Simulation summary

With LAK on r²SCAN geometries, we obtain for an O atom (bonded to 1 In, 1 Ga and 1 Zn; 3.05 Å from the defect) at an O vacancy (charge 0; the missing O was bonded to 2 In and 2 Zn; nearest metals Zn at 1.5 Å, Zn at 1.9 Å, In at 1.9 Å, In at 2.4 Å and Ga at 3.5 Å) in amorphous InGaZnO₄ generated with a cooling rate of 270 K/ps (remark: such values missed their lab check; a learned potential made the glass) an oxygen-17 quadrupolar coupling C_Q of 4.45 MHz.
Calculations on Y-doped wurtzite GaN with Y on 8.33% of cation sites (stress-free, one quasi-random Ga44Y4N48 cell, uniform polarization reversal through the layered hexagonal structure) with HSE06 on r²SCAN+rVV10 geometries (remark: not checked against measurements) yield a ferroelectric switching barrier of 417.6 meV per formula unit.
Calculations on H2O adsorbed on AlN(0001), with NH2 on three in four of the top Al atoms and NH3 on the rest (coverage 1.00 per nm², intact) with r²SCAN+rVV10 (remark: not checked against measurements; the slab has an unscreened polarization field) yield an E_slab+ads − E_slab − E_ads,free of -0.36 eV.
With r²SCAN+rVV10, we obtain for the band of the Si-O stretch of OH bonded to Si (mixed with the bend of OH bonded to Si; the lower in wavenumber of 2 such; one mode per cell) at the reacting site after the step H2O(g) → OH* + H* (at the two atoms of one dimer (bare Si and bare Si)) on bare Si(001)-2×1 (2.4 nm² cell) (remark: the product may have lower forms) a mean bond length ⟨r⟩ of the stretching bonds of 1.656 angstrom, a k∥ (Cartesian, interatomic, along the bond) of 24.7 eV/Å² and a weight of the assigned motion in the band of 49 %.
With RPBE//rev-vdW-DF2, we obtain for OH adsorbed on Al-terminated RuAl(100) precovered with 20.5 O per nm² (1.07 nm² cell) (remark: the same calculation in rev-vdW-DF2 missed its lab check on clean surfaces; the surface itself rearranges; the layer rearranges into a higher form than its reference, and a lower one may exist; an adsorbed state may be short-lived; the layer has a lower arrangement that the search missed; may include a further rebuilding of the surface) a formation energy relative to H₂O(g) and H₂(g) of -1.82 eV and an adsorption energy difference from the bare surface (positive if weaker) of -0.75 eV.
With TASK, we obtain for nitrogen vacancy near the Si₃N₄/Si(001) interface (0.1 Å into the Si from interface 1, at a site bonded to 3 Si) (remark: one site in one model; shallow levels aren't counted) an energetically favored charge state with EF at the VBM of silicon of 1 e and a charge state of lowest formation energy at the Si conduction band minimum of -1 e.
Calculations on perovskite (CaTiO₃)_8 containing 1 Ti-site Mg and 2 Ca-site La (lowest arrangement found, stress-free, space group P1, pseudocubic axes a ≤ b ≤ c) with PBEsol (remark: not checked against measurements; the perovskite cell's tilts and polarity may come from its cation order; functionals disagree on how polar it is; the cell is polar, so this may be a frozen ferroelectric's response; includes local shifts around the defects) yield an ionic polarization calculated from formal charges of 8.7 μC/cm2.
With LAK with a full core hole on r²SCAN geometries, we obtain for an O atom (neighbours Ga at 1.82 Å (which has 4 O), Zn at 1.89 Å (4 O), Zn at 2.03 Å (4 O)) in amorphous mixed oxide of indium, gallium and zinc in the atomic proportions 1:1:2 (defect-free, quenched sample 3, 1 eV broadening, energy scale calibrated to ZnO's measured peak) (remark: not checked against measurements; a learned potential made the glass) an O K-edge XAS cross section at the maximum of the sole peak of 1.21 Mb.
Calculations on the gas-phase reaction BF3 + H2S → BF2(SH) + HF with ωB97M(2)//PBE0-D3(BJ) (remark: not checked against measurements; the barrier from the reactants' complex may be much higher) yield a Δ‡H (one step, 298 K, from separated reactants) of 126.2 kJ/mol.
With LDA on r²SCAN geometries, we obtain for [100](011) slip in W (space group Pm3̄n, No. 223) (between atomic planes 0.89 Å apart) (remark: not checked against measurements) an unstable SFE with out-of-plane relaxation only of 2858 mJ/m².
With r²SCAN + Boltzmann transport with a constant mean free path, we obtain for Ni2ZrSn (space group Fm-3m) (r2SCAN structure) (remark: not checked against measurements) a transverse orbital magnetoresistance Δρ/ρ at Bλ = 100 T nm (averaged over three axes) of 0.61 %, a transverse orbital magnetoresistance Δρ/ρ at Bλ = 1000 T nm (averaged over three axes) of 38 %, a longitudinal orbital magnetoresistance Δρ/ρ at Bℓ = 100 T nm, averaged over three axes of 0.15 % and a longitudinal orbital magnetoresistance Δρ/ρ at Bℓ = 1000 T nm, averaged over three axes of 2.7 %.
Calculations on P on Si's site next to a vacancy of N in β-Si3N4 (space group P63/m) (charge -3, spin 1/2, on the N site with 3 Si at a mean 1.74 Å, about Cs symmetry, nucleus: Si with 3 N at 1.75 to 1.77 Å and 1 P at 2.16 Å, 2.16 Å from the atom with the most spin, mean of 2 alike) with DD-PBE0 on HSE06 geometries (remark: its atoms moved far from the named sites) yield a spin-up minus spin-down electron count in the atom's Voronoi cell of 0.045 electrons.
With r²SCAN-D4//PBE0-D3(BJ), we obtain for the gas-phase reaction CrO2Cl2 + NH3 → CrO2Cl(NH2) + HCl (remark: not checked against measurements; the barrier from the reactants' complex may be much higher) a Δ‡H (one step, 298 K, from separated reactants) of 62.2 kJ/mol.
Calculations on O at an interstitial site in a-In₂O₃ (charge 0, as a peroxide ion, with O bonded to In at 2.13 Å, In at 2.21 Å, and O bonded to In at 2.18 Å, In at 2.28 Å) with r2SCAN (remark: a learned potential made the glass) yield an interatomic distance in the O–O bond of 1.474 angstrom, a harmonic frequency of the defect's highest localized mode with the host clamped of 864 cm⁻¹ and an avg. Bader charge per atom of that O of -0.70 e.
With HSE06 on r²SCAN+rVV10 geometries, we obtain for rock salt ZnO with uncompensated vacancies on 4.17% of the O sites (stress-free, Zn48O46 cell) (remark: the same calculation in r2SCAN+rVV10 missed its lab check) a ΔE relative to wurtzite of 279.6 meV per formula unit.
With r²SCAN+rVV10, we obtain for one NH3 molecule in BPSG with an atomic ratio B:P:Si = 3:2:14 (modeled as Si₂₈B₆P₄O₇₅) (at one cell's lowest site, centred 2.27 Å from the nearest atom of the undisturbed glass, closest contact N to B 1.67 Å) (remark: not checked against measurements; the glass is a bond-switching model) a solution energy E_sol (gas-phase reference, negative = bound) of -0.97 eV and a zero-point correction to the dissolution energy of 0.17 eV.